{"formula": "orthorhombic SrPb4Se4S", "sg": "Immm", "case": "-3% isotropic strain within the (100) plane", "xc": "GGA-PBEsol", "reciprocal of the direction-averaged inverse hole effective mass [mₑ]": 0.167, "strain energy [meV/atom]": 17.19, "average of the two in-plane principal stresses (tension taken as positive) [GPa]": -3.358}
{"formula": "InGa2Al3As6", "sg": "P3m1", "case": "+1.6% uniaxial strain along [11-20], other dimensions held", "xc": "HSE06 hybrid DFT", "mean nearest-neighbour (NN) spacing [Å]": 2.477, "d_min(As–first shell) [Å]": 2.453, "first-shell As bond distance (max.) [Å]": 2.638}
{"formula": "triclinic TlC4O2F2", "sg": "P-1", "case": "+1.5% uniaxial strain parallel to [010]", "xc": "B3PW91", "theoretical Eg (direct) [eV]": 4.469}
{"formula": "Ru3Ni3Ge2Si2", "sg": "Cm", "xc": "r2SCAN meta-GGA", "cell volume per atom [Å^3/atom]": 13.7}
{"formula": "triclinic MgZn3Hg2S6", "sg": "P1", "xc": "GGA-PBEsol", "remark": "doubtful", "one-third of the trace of the high-frequency dielectric tensor": 6.633, "n_avg (long-wavelength limit, mean over directions)": 2.575}
{"formula": "NaYPo2", "sg": "R-3m", "xc": "GGA-PBEsol", "second-order elastic constant C33 [GPa]": 39.69, "second-order elastic constant C44 [GPa]": 16.61, "Poisson's ratio νH in the Hill approximation": 0.258, "longitudinal sound velocity vl (polycrystalline) [km s⁻¹]": 2.769, "isotropic aggregate VS [km s⁻¹]": 1.582, "Debye temperature ΘD from the average sound velocity [K]": 163.4}
{"formula": "triclinic GaSeTe", "sg": "P1", "xc": "rMGGAC", "reciprocal of the direction-averaged inverse hole effective mass [mₑ]": 0.316}
{"formula": "tetragonal PdCuSn4", "sg": "P4/mmm", "case": "cell parameters taken from PdAgSn4", "xc": "GGA-PBEsol", "DOS near EF (about ±0.2 eV) [states/eV per atom]": 0.379, "shear modulus (VRH average) [GPa]": 14.05, "modulus of elasticity (Hill average) [GPa]": 39.01, "second-order elastic constant C11 [GPa]": 78.67, "second-order elastic constant C12 [GPa]": 55.32, "second-order elastic constant C13 [GPa]": 43.98}
{"formula": "Nb5CN4", "sg": "R-3m", "case": "at 20 GPa", "xc": "HSE06 hybrid DFT", "DOS near EF (about ±0.2 eV) [states/eV per atom]": 0.369}
{"formula": "monoclinic ZrGe2Si3N8", "sg": "Pm", "xc": "MACE-MPA-0 (machine-learned potential)", "min. optical phonon freq. at Γ (imag. as negative) [cm^-1]": 69.63}
{"formula": "hexagonal AlB2As3", "sg": "P63mc", "xc": "HSE06 hybrid DFT", "theoretical E_gap [eV]": 0.85}
{"formula": "monoclinic MgCdMo2O8", "sg": "P2", "xc": "GGA-PBEsol", "remark": "doubtful", "reciprocal of the direction-averaged inverse hole effective mass [mₑ]": 1.692}
{"formula": "triclinic C18H14O2S2", "sg": "P-1", "xc": "r2SCAN+D3(BJ)", "lattice constant a [Å]": 3.808, "lattice parameter b [Å]": 9.832, "c-axis lattice parameter [Å]": 10.66, "ρ [g cm⁻³]": 1.476, "mean nearest-neighbour (NN) spacing [Å]": 1.166, "d_min(S–first shell) [Å]": 1.725}
{"formula": "rhombohedral BaNiCl6", "sg": "R-3m", "xc": "r2SCAN meta-GGA", "median energy of optical transitions [eV]": 1.695}
{"formula": "orthorhombic NbPt", "sg": "Pmma", "case": "shear strain of +1.2% between the [010] and [001] directions", "xc": "LAK", "DOS near EF (about ±0.2 eV) [states/eV per atom]": 0.812, "average vF [10⁵ m/s]": 4.266}
{"formula": "Ba2In2O5", "sg": "P21/c", "xc": "DFT-LDA", "remark": "doubtful: it includes the strain energy of another functional's geometry", "formation enthalpy [eV per atom]": -2.14}